Calculated properties

Ca3SbBr3 (space group Pm-3m)
functional: HSEsol
optical transition energy (median): 6.193 eV

RhAsP (space group P21), (001) surface, 13.7 Å film
functional: PET-OMat-S+D3(BJ) (machine-learned potential)
specific surface energy: 1.52 J/m2

ScGe2TaO8 (space group I-4m2)
functional: GGA-PBEsol
remark: doubtful
hole effective mass (harmonic mean over directions): 2.632 m₀

Ba3STeSe (space group P2/m)
functional: SevenNet-0 (machine-learned potential)
Voigt–Reuss–Hill shear modulus: 16.54 GPa
E_VRH: 43.15 GPa
Poisson's ratio ν_H in the Hill approximation: 0.305
longitudinal wave velocity of the polycrystalline aggregate: 3.523 km/s
transverse acoustic velocity v_T in polycrystalline form: 1.867 km/s
elastic Debye temperature θ_D: 184.9 K